zinc-blende gallium monoarsenide (F-43m, No. 216) by r2SCAN+SOC -> calculated direct gap Eg,dir 0.857 eV [measured: band gap = 1.42 eV (298 K, direct)]